Relaxed structures from a DFT study of interstitial B at the C core of the basal 90° Shockley partial in SiC (P63mc)

They can include metastable forms and reference structures, such as a clean host or a free molecule. Learned potentials proposed many of the starting structures, and made any amorphous part.

The defect in the dipole's cell (BC448Si448, net moment 1 μB), relaxed in r2SCAN:
897
Lattice="19.5304 -20.1947 -1.4829 17.7455 20.1947 1.5496 0 0 12.3107" pbc="T T T"
Si 5.251 -2.266 -0.05
C 19.086 -17.972 -0.014
Si 20.882 -17.347 -0.005
C 20.974 -15.452 0.009
C 15.684 -15.423 -0.006
Si 17.457 -14.801 0.003
Si 22.767 -14.826 0.019
C 17.497 -12.908 0.02
C 22.811 -12.921 0.035
Si 15.735 -12.275 0.018
Si 21.039 -12.287 0.031
C 10.429 -10.406 0.022
C 15.737 -10.396 0.032
C 21.052 -10.392 0.044
Si 13.965 -9.777 0.03
Si 19.273 -9.761 0.041
C 8.65 -7.935 0.01
C 13.947 -7.9 0.043
Si 10.421 -7.335 0.031
C 10.417 -5.476 0.044
C 31.806 -5.321 0.032
Si 6.912 -4.851 -0.01
Si 28.178 -4.579 0.038
C 6.947 -2.994 -0.034
C 33.723 -2.814 0.004
C 28.168 -2.604 0.003
Si 31.957 -2.151 -0.015
Si 26.386 -12.32 0.052
C 26.398 -10.402 0.056
Si 24.619 -9.751 0.053
C 19.255 -7.865 0.055
C 24.617 -7.834 0.065
C 29.97 -7.831 0.053
Si 15.704 -7.261 0.051
Si 21.027 -7.232 0.063
Si 26.399 -7.181 0.067
C 15.659 -5.378 0.069
C 20.977 -5.341 0.08
C 26.385 -5.26 0.08
Si 12.166 -4.828 0.058
Si 17.407 -4.73 0.076
Si 22.745 -4.694 0.09
C 12.145 -2.957 0.081
C 17.302 -2.838 0.096
C 22.632 -2.8 0.119
Si 10.402 -2.426 0.074
Si 15.511 -2.223 0.096
Si 20.808 -2.187 0.108
Si 26.229 -2.076 0.131
C 10.303 -0.565 0.131
C 15.302 -0.338 0.12
C 20.594 -0.303 0.127
Si 13.483 0.271 0.142
Si 18.792 0.323 0.11
Si 24.055 0.371 0.189
C 25.847 -0.22 0.298
C 7.884 -0.505 1.235
C 29.613 -0.195 1.306
Si 31.401 0.387 1.432
Si 18.232 -17.333 1.526
C 18.321 -15.441 1.541
Si 14.829 -14.774 1.535
Si 7.769 -7.335 1.546
C 7.778 -5.476 1.533
C 4.388 -2.882 1.5
C 30.991 -2.761 1.536
Si 7.813 -2.37 1.478
Si 2.663 -2.218 1.494
Si 34.652 -2.187 1.539
Si 29.204 -2.052 1.504
C 2.811 -0.321 1.484
C 34.856 -0.293 1.504
Si 4.588 0.299 1.486
Si 36.653 0.331 1.526
C 4.883 2.188 1.486
C 31.579 2.276 1.505
Si 6.725 2.8 1.499
Si 33.352 2.883 1.522
Si 28.164 3.025 1.527
C 6.797 4.693 1.521
C 28.178 4.874 1.543
Si 29.946 5.456 1.543
C 12.204 9.77 1.549
Si 10.427 10.431 1.544
C 15.794 12.307 1.535
C 21.094 12.285 1.544
Si 17.578 12.93 1.535
Si 22.864 12.891 1.547
Si 12.237 12.97 1.531
C 17.632 14.822 1.518
C 22.889 14.763 1.531
Si 14.09 15.482 1.512
Si 19.42 15.45 1.518
C 19.528 17.348 1.495
Si 17.784 17.993 1.49
C 23.642 -15.466 1.561
Si 20.103 -14.812 1.55
C 14.854 -12.891 1.553
C 20.148 -12.913 1.566
C 25.482 -12.942 1.59
Si 13.09 -12.267 1.552
Si 18.381 -12.283 1.563
Si 23.708 -12.294 1.579
C 13.087 -10.4 1.565
C 18.389 -10.394 1.576
C 23.724 -10.39 1.589
Si 11.313 -9.795 1.562
Si 16.615 -9.765 1.574
Si 21.942 -9.755 1.586
Si 27.29 -9.753 1.598
C 11.303 -7.931 1.569
C 16.594 -7.876 1.588
C 21.931 -7.852 1.599
C 27.295 -7.824 1.603
Si 13.06 -7.296 1.583
Si 18.358 -7.244 1.596
Si 23.709 -7.212 1.606
Si 29.077 -7.176 1.591
C 13.03 -5.425 1.603
C 18.306 -5.357 1.613
C 23.671 -5.313 1.624
C 29.09 -5.24 1.579
Si 9.536 -4.87 1.578
Si 14.766 -4.754 1.61
Si 20.064 -4.715 1.622
Si 30.919 -4.663 1.568
Si 25.449 -4.647 1.629
C 9.54 -3.009 1.6
C 14.675 -2.862 1.633
C 19.951 -2.822 1.643
Si 12.893 -2.264 1.642
Si 18.146 -2.202 1.637
C 17.947 -0.316 1.649
C 10.494 2.061 1.611
C 15.952 2.2 1.624
C 21.258 2.232 1.635
C 26.43 2.394 1.637
Si 12.304 2.754 1.613
Si 17.713 2.838 1.622
Si 22.993 2.881 1.639
C 12.234 4.659 1.586
C 17.622 4.727 1.601
C 22.926 4.766 1.608
Si 8.617 5.273 1.557
Si 14.021 5.324 1.589
Si 19.385 5.368 1.601
Si 24.667 5.438 1.595
C 8.633 7.208 1.551
C 13.991 7.233 1.572
C 19.342 7.26 1.581
C 24.645 7.309 1.578
C 29.953 7.325 1.56
Si 12.201 7.854 1.563
Si 17.56 7.88 1.575
Si 22.871 7.902 1.58
Si 28.18 7.93 1.563
C 17.549 9.77 1.558
C 22.857 9.775 1.566
Si 15.774 10.405 1.552
Si 21.087 10.4 1.56
Si 26.399 10.394 1.568
C 25.358 -2.747 1.666
Si 23.497 -2.156 1.662
C 12.617 -0.383 1.71
C 23.231 -0.278 1.714
Si 16.137 0.307 1.653
Si 21.435 0.34 1.669
Si 10.724 0.167 1.776
Si 26.625 0.548 1.88
Si 7.345 0.218 2.838
Si 28.827 0.552 2.809
C 6.98 -2.975 3.031
Si 5.291 -2.25 3.025
C 5.503 -0.352 2.974
C 32.223 -0.263 2.986
Si 2.003 0.323 3.024
Si 34.018 0.349 3.037
C 7.64 2.109 3.006
C 2.21 2.214 3.022
C 29.005 2.398 3.045
Si 4.022 2.834 3.029
C 16.876 17.361 3.035
C 19.084 -17.969 3.068
Si 20.881 -17.342 3.078
C 15.683 -15.423 3.071
C 20.973 -15.449 3.09
Si 17.456 -14.8 3.081
Si 22.766 -14.824 3.101
C 17.496 -12.907 3.098
C 22.81 -12.92 3.115
Si 15.734 -12.274 3.095
Si 21.038 -12.286 3.109
Si 26.387 -12.318 3.132
C 10.429 -10.406 3.099
C 15.736 -10.396 3.109
C 21.052 -10.391 3.121
C 26.399 -10.4 3.135
Si 13.964 -9.776 3.107
Si 19.273 -9.761 3.119
Si 24.619 -9.75 3.131
C 8.648 -7.939 3.088
C 13.946 -7.899 3.12
C 19.255 -7.865 3.132
C 24.617 -7.834 3.143
C 29.97 -7.83 3.131
Si 10.418 -7.338 3.104
Si 15.703 -7.259 3.128
Si 21.027 -7.232 3.14
Si 26.4 -7.181 3.145
C 10.407 -5.482 3.115
C 15.656 -5.376 3.146
C 31.806 -5.321 3.11
Si 6.923 -4.846 3.062
Si 12.143 -4.811 3.138
Si 28.178 -4.579 3.115
C 33.722 -2.814 3.083
C 28.168 -2.604 3.081
Si 31.956 -2.151 3.063
C 34.193 2.239 3.061
Si 9.527 2.668 3.121
Si 30.762 2.947 3.05
C 9.52 4.609 3.107
C 14.94 4.707 3.133
C 20.283 4.741 3.144
C 25.547 4.838 3.135
C 30.809 4.82 3.077
Si 5.917 5.341 3.061
Si 11.316 5.284 3.118
Si 16.715 5.353 3.134
Si 22.036 5.387 3.142
Si 27.301 5.473 3.092
C 11.308 7.21 3.103
C 16.673 7.251 3.116
C 21.999 7.273 3.122
C 27.296 7.334 3.1
Si 9.528 7.857 3.091
Si 14.885 7.869 3.108
Si 20.222 7.887 3.118
Si 25.521 7.922 3.113
C 9.535 9.781 3.083
C 14.88 9.769 3.092
C 20.207 9.77 3.102
C 25.512 9.784 3.107
Si 13.102 10.411 3.086
Si 18.436 10.403 3.095
Si 23.739 10.395 3.103
C 13.122 12.324 3.072
C 18.451 12.298 3.078
C 23.74 12.27 3.089
Si 14.914 12.941 3.071
Si 20.226 12.918 3.079
C 14.966 14.838 3.054
C 20.271 14.805 3.064
Si 22.048 15.419 3.068
Si 16.766 15.463 3.055
C 20.977 -5.341 3.157
C 26.385 -5.26 3.158
Si 17.404 -4.729 3.154
Si 22.745 -4.694 3.168
C 12.083 -2.927 3.167
C 17.296 -2.836 3.173
C 22.633 -2.8 3.196
Si 10.311 -2.393 3.193
Si 15.502 -2.219 3.173
Si 20.81 -2.187 3.185
Si 26.23 -2.076 3.208
C 15.283 -0.334 3.194
C 20.598 -0.303 3.202
Si 13.451 0.273 3.224
Si 18.797 0.324 3.183
C 13.252 2.165 3.162
C 18.619 2.217 3.164
C 23.871 2.263 3.185
Si 15.029 2.815 3.155
Si 20.368 2.855 3.168
Si 25.572 2.976 3.173
Si 24.056 0.372 3.267
C 9.882 -0.567 3.447
C 25.848 -0.22 3.376
C 8.271 -0.548 4.207
C 29.611 -0.195 4.384
Si 7.883 -2.379 4.539
C 2.883 -0.317 4.547
Si 4.703 0.296 4.527
Si 31.398 0.387 4.509
Si 18.228 -17.329 4.603
C 23.649 -15.471 4.637
C 18.319 -15.438 4.619
Si 14.828 -14.774 4.613
Si 20.1 -14.809 4.628
C 14.854 -12.891 4.631
C 20.147 -12.911 4.644
Si 13.09 -12.267 4.63
Si 18.38 -12.282 4.64
C 13.087 -10.401 4.642
Si 11.313 -9.797 4.639
C 11.302 -7.933 4.643
Si 7.766 -7.34 4.623
C 7.777 -5.484 4.61
Si 30.918 -4.663 4.646
C 4.414 -2.875 4.572
C 30.99 -2.761 4.614
Si 2.688 -2.214 4.568
Si 34.651 -2.187 4.62
Si 29.203 -2.052 4.581
C 34.853 -0.292 4.587
Si 36.65 0.334 4.612
C 4.913 2.188 4.557
C 31.578 2.276 4.582
Si 6.76 2.769 4.56
Si 33.35 2.884 4.6
Si 28.164 3.025 4.605
C 6.811 4.676 4.594
C 28.178 4.874 4.62
Si 8.624 5.279 4.635
Si 29.946 5.456 4.62
C 8.634 7.212 4.63
C 13.993 7.237 4.65
C 29.953 7.325 4.638
Si 12.204 7.859 4.64
Si 28.18 7.93 4.64
C 12.205 9.773 4.626
C 17.549 9.771 4.636
C 22.857 9.774 4.644
Si 10.428 10.432 4.621
Si 15.774 10.405 4.629
Si 21.088 10.4 4.638
Si 26.398 10.391 4.645
C 15.794 12.307 4.613
C 21.096 12.286 4.621
Si 17.577 12.93 4.614
Si 22.867 12.891 4.624
Si 12.237 12.97 4.609
C 17.631 14.822 4.598
C 22.898 14.766 4.609
Si 19.418 15.449 4.601
Si 14.09 15.482 4.59
C 19.523 17.345 4.586
Si 17.781 17.993 4.577
C 17.955 19.89 4.56
C 25.486 -12.951 4.667
Si 23.711 -12.297 4.657
C 18.389 -10.394 4.654
C 23.726 -10.392 4.667
Si 16.615 -9.765 4.651
Si 21.943 -9.756 4.664
Si 27.291 -9.751 4.675
C 16.594 -7.876 4.664
C 21.932 -7.853 4.677
C 27.295 -7.823 4.681
Si 13.058 -7.294 4.657
Si 18.358 -7.244 4.672
Si 23.71 -7.212 4.684
Si 29.077 -7.175 4.669
C 13.025 -5.421 4.673
C 18.307 -5.357 4.689
C 23.671 -5.313 4.701
C 29.089 -5.24 4.657
Si 9.542 -4.907 4.665
Si 14.762 -4.752 4.685
Si 20.065 -4.715 4.699
Si 25.449 -4.647 4.707
C 9.558 -3.078 4.711
C 14.666 -2.86 4.706
C 19.953 -2.822 4.719
C 25.358 -2.747 4.743
Si 12.879 -2.26 4.716
Si 18.149 -2.202 4.71
Si 23.498 -2.156 4.74
C 17.954 -0.316 4.718
Si 16.148 0.31 4.715
Si 21.436 0.341 4.746
C 10.511 2.082 4.693
C 15.956 2.203 4.695
C 21.259 2.232 4.712
C 26.43 2.394 4.715
Si 12.312 2.765 4.69
Si 17.716 2.84 4.697
Si 22.994 2.881 4.717
C 12.24 4.668 4.664
C 17.623 4.729 4.677
C 22.926 4.766 4.685
Si 14.025 5.329 4.666
Si 19.386 5.369 4.678
Si 24.667 5.438 4.673
C 19.343 7.261 4.659
C 24.645 7.309 4.656
Si 17.561 7.88 4.653
Si 22.871 7.901 4.657
C 12.595 -0.378 4.78
C 23.232 -0.278 4.791
Si 10.704 0.184 4.892
Si 26.624 0.548 4.959
Si 7.505 0.212 5.906
Si 28.826 0.552 5.887
C 5.617 -0.355 6.018
C 19.084 -17.968 6.139
Si 20.882 -17.341 6.146
C 15.682 -15.422 6.15
Si 6.936 -4.838 6.139
C 7.015 -2.961 6.103
Si 5.329 -2.247 6.092
Si 31.954 -2.151 6.141
C 32.218 -0.263 6.063
Si 2.047 0.322 6.086
Si 34.012 0.35 6.114
C 7.69 2.106 6.082
C 2.224 2.215 6.096
C 34.19 2.241 6.139
C 29.004 2.398 6.123
Si 4.043 2.827 6.1
Si 30.761 2.947 6.128
Si 5.927 5.325 6.136
Si 14.914 12.941 6.149
C 14.966 14.838 6.133
C 20.279 14.807 6.142
Si 22.059 15.425 6.144
Si 16.766 15.463 6.134
C 16.874 17.36 6.117
C 20.973 -15.448 6.164
Si 17.455 -14.799 6.159
Si 22.767 -14.825 6.173
C 17.496 -12.906 6.176
C 22.81 -12.921 6.19
Si 15.734 -12.274 6.173
Si 21.038 -12.286 6.186
Si 26.388 -12.318 6.208
C 10.429 -10.406 6.177
C 15.736 -10.396 6.186
C 21.052 -10.391 6.199
C 26.399 -10.4 6.211
Si 13.964 -9.777 6.183
Si 19.273 -9.761 6.196
Si 24.62 -9.751 6.209
C 8.648 -7.94 6.167
C 13.946 -7.9 6.194
C 19.255 -7.865 6.209
C 24.617 -7.834 6.22
C 29.97 -7.83 6.209
Si 10.423 -7.35 6.186
Si 15.703 -7.26 6.204
Si 21.027 -7.233 6.217
Si 26.399 -7.181 6.223
C 10.418 -5.503 6.2
C 15.657 -5.377 6.219
C 20.978 -5.341 6.234
C 26.385 -5.259 6.236
C 31.805 -5.321 6.188
Si 12.149 -4.819 6.217
Si 17.406 -4.73 6.228
Si 22.746 -4.694 6.245
Si 28.178 -4.579 6.193
C 12.101 -2.937 6.248
C 17.301 -2.838 6.245
C 33.719 -2.814 6.161
C 28.167 -2.604 6.159
Si 15.51 -2.22 6.241
C 15.314 -0.334 6.25
C 13.271 2.172 6.231
C 18.62 2.217 6.24
Si 9.56 2.692 6.2
Si 15.04 2.822 6.229
Si 20.368 2.855 6.245
C 9.532 4.624 6.186
C 14.946 4.713 6.209
C 20.283 4.742 6.222
C 25.547 4.838 6.213
C 30.808 4.82 6.154
Si 11.325 5.295 6.196
Si 16.719 5.356 6.211
Si 22.036 5.387 6.22
Si 27.301 5.473 6.17
C 11.312 7.217 6.181
C 16.675 7.254 6.194
C 21.999 7.273 6.2
C 27.296 7.334 6.178
Si 9.53 7.859 6.17
Si 14.887 7.872 6.186
Si 20.223 7.887 6.196
Si 25.521 7.921 6.191
C 9.536 9.783 6.161
C 14.881 9.771 6.17
C 20.208 9.771 6.18
C 25.512 9.783 6.186
Si 13.103 10.412 6.164
Si 18.437 10.404 6.173
Si 23.738 10.394 6.181
C 13.122 12.325 6.15
C 18.453 12.3 6.155
C 23.739 12.267 6.167
Si 20.23 12.92 6.157
C 22.634 -2.8 6.273
Si 10.336 -2.407 6.274
Si 20.811 -2.187 6.261
Si 26.229 -2.076 6.286
C 20.599 -0.303 6.278
Si 13.502 0.28 6.263
Si 18.8 0.324 6.257
Si 24.055 0.372 6.345
C 23.871 2.263 6.263
Si 25.571 2.976 6.251
C 9.941 -0.575 6.538
C 25.847 -0.22 6.454
C 8.356 -0.547 7.343
C 29.61 -0.195 7.462
C 4.433 -2.868 7.641
Si 7.914 -2.371 7.625
Si 2.703 -2.212 7.638
C 2.925 -0.317 7.611
Si 4.775 0.289 7.59
Si 31.397 0.387 7.588
C 4.937 2.18 7.63
Si 6.788 2.742 7.641
C 17.98 19.891 7.631
Si 18.23 -17.331 7.678
C 23.648 -15.471 7.707
C 18.32 -15.44 7.696
Si 14.829 -14.774 7.691
Si 20.102 -14.811 7.704
C 14.855 -12.892 7.709
C 20.147 -12.912 7.721
C 25.485 -12.948 7.739
Si 13.09 -12.268 7.707
Si 18.38 -12.282 7.718
Si 23.709 -12.296 7.732
C 13.088 -10.402 7.72
C 18.389 -10.394 7.731
C 23.725 -10.391 7.744
Si 11.314 -9.799 7.719
Si 16.615 -9.765 7.728
Si 21.943 -9.756 7.742
C 11.305 -7.937 7.726
C 16.594 -7.877 7.741
Si 7.766 -7.337 7.702
Si 13.061 -7.299 7.735
Si 18.358 -7.245 7.749
Si 29.077 -7.175 7.747
C 7.78 -5.478 7.691
C 13.034 -5.429 7.75
C 29.089 -5.24 7.735
Si 9.55 -4.915 7.742
Si 30.918 -4.663 7.724
C 30.989 -2.761 7.692
Si 34.651 -2.187 7.693
Si 29.202 -2.052 7.659
C 34.853 -0.292 7.656
Si 36.65 0.335 7.675
C 31.577 2.276 7.66
Si 33.349 2.884 7.678
Si 28.164 3.025 7.683
C 6.824 4.66 7.674
C 12.252 4.678 7.74
C 28.177 4.874 7.698
Si 8.63 5.278 7.714
Si 14.033 5.335 7.744
Si 29.946 5.455 7.698
C 8.636 7.212 7.709
C 13.997 7.241 7.727
C 19.344 7.262 7.737
C 24.645 7.309 7.734
C 29.953 7.325 7.716
Si 12.206 7.861 7.719
Si 17.562 7.882 7.731
Si 22.871 7.901 7.736
Si 28.18 7.93 7.718
C 12.206 9.774 7.705
C 17.55 9.772 7.714
C 22.858 9.773 7.722
Si 10.428 10.433 7.699
Si 15.775 10.406 7.707
Si 21.089 10.402 7.716
Si 26.397 10.39 7.724
C 15.796 12.308 7.691
C 21.099 12.288 7.699
Si 17.58 12.931 7.691
Si 22.871 12.896 7.702
Si 12.237 12.97 7.687
C 17.635 14.823 7.675
C 22.908 14.773 7.686
Si 14.089 15.482 7.668
Si 19.425 15.452 7.677
C 19.536 17.348 7.659
Si 17.792 17.995 7.651
Si 27.291 -9.752 7.753
C 21.931 -7.853 7.755
C 27.295 -7.823 7.758
Si 23.709 -7.212 7.762
C 18.307 -5.358 7.765
C 23.67 -5.313 7.779
Si 14.77 -4.757 7.761
Si 20.066 -4.716 7.775
Si 25.449 -4.647 7.785
C 9.574 -3.092 7.784
C 14.688 -2.866 7.78
C 19.955 -2.823 7.795
C 25.357 -2.747 7.821
Si 12.912 -2.267 7.785
Si 18.152 -2.203 7.786
Si 23.497 -2.157 7.818
C 12.716 -0.376 7.807
C 17.961 -0.317 7.793
Si 16.16 0.31 7.786
Si 21.433 0.34 7.824
C 10.551 2.091 7.757
C 15.959 2.203 7.773
C 21.257 2.232 7.79
C 26.429 2.394 7.792
Si 12.336 2.78 7.763
Si 17.717 2.84 7.775
Si 22.993 2.881 7.795
C 17.625 4.729 7.755
C 22.926 4.766 7.763
Si 19.387 5.369 7.756
Si 24.667 5.438 7.751
C 23.23 -0.278 7.869
Si 10.891 0.201 7.872
Si 26.624 0.548 8.037
Si 28.826 0.552 8.966
C 5.635 -0.357 9.121
C 32.221 -0.263 9.14
Si 2.024 0.323 9.131
C 19.086 -17.971 9.215
Si 20.883 -17.346 9.221
C 20.974 -15.452 9.24
C 15.683 -15.423 9.227
Si 17.457 -14.801 9.237
Si 22.768 -14.827 9.248
C 8.649 -7.938 9.244
Si 6.944 -4.823 9.221
C 7.028 -2.929 9.192
C 33.721 -2.814 9.237
C 28.167 -2.604 9.237
Si 5.328 -2.24 9.174
Si 31.955 -2.151 9.218
Si 7.589 0.19 9.153
Si 34.016 0.349 9.189
C 7.713 2.094 9.194
C 2.219 2.215 9.16
C 34.192 2.24 9.215
C 29.004 2.398 9.201
Si 4.037 2.828 9.16
Si 30.761 2.947 9.206
C 30.808 4.82 9.232
Si 5.924 5.33 9.203
Si 27.301 5.473 9.248
Si 9.53 7.858 9.248
C 9.536 9.782 9.239
C 14.882 9.771 9.249
Si 13.103 10.412 9.242
C 13.122 12.324 9.228
C 18.455 12.301 9.233
C 23.74 12.269 9.245
Si 14.914 12.941 9.226
Si 20.233 12.922 9.234
C 14.966 14.838 9.21
C 20.285 14.81 9.218
Si 22.067 15.431 9.218
Si 16.766 15.463 9.209
C 16.874 17.36 9.188
C 17.497 -12.908 9.254
C 22.811 -12.922 9.267
Si 15.735 -12.275 9.251
Si 21.039 -12.287 9.263
Si 26.387 -12.32 9.283
C 10.429 -10.406 9.256
C 15.737 -10.396 9.264
C 21.052 -10.392 9.277
C 26.399 -10.402 9.288
Si 13.965 -9.778 9.262
Si 19.273 -9.761 9.274
Si 24.619 -9.751 9.286
C 13.948 -7.902 9.273
C 19.255 -7.865 9.287
C 24.617 -7.834 9.298
C 29.97 -7.831 9.287
Si 10.424 -7.346 9.267
Si 15.704 -7.262 9.282
Si 21.027 -7.232 9.295
Si 26.399 -7.181 9.3
C 10.421 -5.497 9.283
C 15.661 -5.38 9.297
C 20.977 -5.341 9.312
C 26.384 -5.26 9.313
C 31.805 -5.321 9.266
Si 12.162 -4.828 9.293
Si 17.409 -4.731 9.306
Si 22.745 -4.694 9.323
Si 28.178 -4.579 9.271
C 12.129 -2.955 9.32
C 17.31 -2.839 9.323
Si 10.367 -2.409 9.318
Si 15.524 -2.223 9.319
Si 20.809 -2.188 9.34
C 15.339 -0.336 9.327
Si 13.542 0.279 9.334
Si 18.794 0.323 9.339
C 13.274 2.171 9.311
C 18.617 2.216 9.32
C 23.871 2.263 9.341
Si 9.582 2.678 9.274
Si 15.043 2.822 9.309
Si 20.367 2.854 9.324
Si 25.571 2.976 9.329
C 9.538 4.616 9.262
C 14.948 4.713 9.288
C 20.282 4.741 9.3
C 25.547 4.838 9.291
Si 11.328 5.293 9.273
Si 16.72 5.356 9.29
Si 22.036 5.387 9.298
C 11.312 7.216 9.258
C 16.676 7.254 9.272
C 21.999 7.273 9.278
C 27.296 7.335 9.256
Si 14.888 7.873 9.265
Si 20.223 7.888 9.274
Si 25.521 7.921 9.269
C 20.208 9.772 9.258
C 25.512 9.783 9.264
Si 18.438 10.405 9.251
Si 23.739 10.395 9.259
C 22.633 -2.8 9.351
Si 26.229 -2.076 9.364
C 10.338 -0.58 9.403
C 20.595 -0.303 9.358
Si 24.054 0.371 9.423
C 25.846 -0.22 9.532
C 29.612 -0.195 10.54
Si 4.643 0.294 10.625
C 4.405 -2.876 10.708
Si 2.677 -2.216 10.704
Si 29.203 -2.052 10.737
C 2.844 -0.32 10.658
C 34.856 -0.293 10.733
Si 36.655 0.332 10.75
Si 31.4 0.387 10.665
C 4.905 2.182 10.696
C 31.578 2.276 10.738
Si 6.752 2.779 10.706
C 6.809 4.68 10.74
Si 14.089 15.482 10.745
Si 19.422 15.451 10.749
C 19.531 17.346 10.723
Si 17.788 17.994 10.719
C 17.968 19.891 10.69
Si 18.232 -17.333 10.757
C 23.645 -15.472 10.786
C 18.321 -15.442 10.773
Si 14.829 -14.774 10.768
Si 20.103 -14.813 10.782
C 14.855 -12.892 10.787
C 20.148 -12.914 10.799
C 25.483 -12.946 10.817
Si 13.09 -12.267 10.785
Si 18.381 -12.283 10.796
Si 23.708 -12.296 10.81
C 13.088 -10.401 10.798
C 18.389 -10.395 10.809
C 23.724 -10.391 10.822
Si 11.314 -9.797 10.798
Si 16.615 -9.765 10.807
Si 21.942 -9.756 10.819
Si 27.29 -9.753 10.83
C 11.305 -7.934 10.806
C 16.594 -7.877 10.821
C 21.931 -7.852 10.833
C 27.295 -7.824 10.836
Si 7.769 -7.333 10.778
Si 13.064 -7.301 10.814
Si 18.358 -7.245 10.828
Si 23.709 -7.212 10.839
Si 29.077 -7.176 10.824
C 7.78 -5.473 10.77
C 13.04 -5.434 10.83
C 18.307 -5.358 10.845
C 29.089 -5.24 10.812
Si 9.544 -4.885 10.813
Si 14.775 -4.759 10.839
Si 30.918 -4.663 10.801
C 9.553 -3.037 10.847
C 30.99 -2.761 10.769
Si 7.841 -2.372 10.779
Si 34.652 -2.187 10.77
C 10.542 2.073 10.841
Si 12.33 2.774 10.846
Si 33.351 2.883 10.755
Si 28.164 3.025 10.761
C 12.247 4.671 10.819
C 17.623 4.727 10.834
C 22.926 4.766 10.841
C 28.178 4.874 10.776
Si 8.624 5.273 10.785
Si 14.03 5.332 10.823
Si 19.386 5.368 10.834
Si 24.666 5.438 10.829
Si 29.946 5.456 10.776
C 8.635 7.209 10.785
C 13.995 7.238 10.805
C 19.343 7.261 10.815
C 24.645 7.309 10.812
C 29.953 7.325 10.794
Si 12.204 7.857 10.798
Si 17.561 7.881 10.809
Si 22.871 7.902 10.814
Si 28.18 7.929 10.796
C 12.205 9.772 10.783
C 17.55 9.772 10.792
C 22.858 9.774 10.8
Si 10.428 10.432 10.777
Si 15.775 10.406 10.785
Si 21.09 10.403 10.794
Si 26.398 10.392 10.802
C 15.795 12.307 10.768
C 21.101 12.292 10.777
Si 17.579 12.93 10.768
Si 22.874 12.9 10.779
Si 12.237 12.97 10.765
C 17.634 14.822 10.751
C 22.913 14.782 10.763
C 23.67 -5.313 10.857
Si 20.065 -4.715 10.855
Si 25.449 -4.647 10.863
C 14.7 -2.869 10.857
C 19.953 -2.822 10.876
C 25.357 -2.747 10.899
Si 12.931 -2.271 10.854
Si 18.149 -2.203 10.869
Si 23.496 -2.157 10.896
C 7.989 -0.498 10.885
C 12.756 -0.379 10.878
C 17.952 -0.318 10.881
C 23.229 -0.278 10.947
Si 10.947 0.192 10.904
Si 16.146 0.307 10.879
Si 21.432 0.34 10.903
C 15.954 2.2 10.857
C 21.257 2.231 10.869
C 26.43 2.394 10.87
Si 17.714 2.838 10.855
Si 22.993 2.881 10.873
Si 26.624 0.548 11.114
Si 28.827 0.552 12.043
C 5.277 -0.362 12.216
C 32.223 -0.264 12.218
Si 2.018 0.318 12.226
Si 6.963 0.3 12.201
C 2.215 2.209 12.243
Si 4.026 2.826 12.246
B 8.84 -0.449 12.271
Si 34.018 0.349 12.268
C 7.571 2.125 12.267
C 34.194 2.239 12.293
C 29.005 2.398 12.278
Si 9.527 2.647 12.349
Si 30.762 2.946 12.284
C 9.513 4.595 12.337
C 30.809 4.82 12.31
Si 5.918 5.335 12.283
Si 27.301 5.473 12.325
C 11.306 7.206 12.336
C 16.674 7.251 12.349
C 27.296 7.334 12.334
Si 9.528 7.856 12.324
Si 14.886 7.87 12.343
Si 25.521 7.922 12.347
C 9.535 9.78 12.316
C 14.881 9.769 12.326
C 20.208 9.771 12.334
C 25.512 9.784 12.342
Si 13.102 10.411 12.32
Si 18.437 10.404 12.328
Si 23.739 10.396 12.336
C 13.122 12.324 12.306
C 18.453 12.299 12.31
C 23.741 12.271 12.323
Si 14.914 12.941 12.304
Si 20.229 12.92 12.312
C 14.966 14.838 12.287
C 20.277 14.808 12.294
Si 22.056 15.424 12.292
Si 16.766 15.463 12.286
C 16.876 17.361 12.264
C 13.26 2.164 12.398
C 18.617 2.216 12.399
C 23.871 2.263 12.418
Si 15.033 2.815 12.391
Si 20.366 2.854 12.402
Si 25.571 2.976 12.406
C 14.942 4.707 12.367
C 20.282 4.741 12.378
C 25.547 4.838 12.369
Si 11.315 5.278 12.35
Si 16.716 5.353 12.368
Si 22.036 5.387 12.376
C 21.999 7.273 12.355
Si 20.222 7.887 12.351
C 17.964 19.889 13.776
